the Al adatom on Al-terminated D023 Al3Zr(110), ideal cut, lowest-energy termination by RPBE + transition-state theory with r2SCAN vibrations (remark: the same calculation in r2SCAN missed its lab check on pure metals' adatoms) → log10 of the defect's own diffusion coefficient in cm²/s at 300 °C (across [-110]) -10.8, log10 of the surface mass-transport diffusivity δD in cm³/s at 100 °C (across [-110], stoichiometric crystal) -27.6, log10 of the surface mass-transport diffusivity δD in cm³/s at 300 °C (across [-110], stoichiometric crystal) -20.9, log10 of the surface mass-transport diffusivity δD in cm³/s at 400 °C (across [-110], stoichiometric crystal) -19.1
hafnium monosilicide (HfSi) [Pnma], native hafnium interstitial by r2SCAN + transition-state theory with r2SCAN vibrations (remark: this method missed its lab check on diffusion in compounds; its lowest form is Hf on Si's site plus Si interstitial; a lower path may exist) → log10 of the defect's own diffusion coefficient in cm²/s at 300 °C (along c) -17.8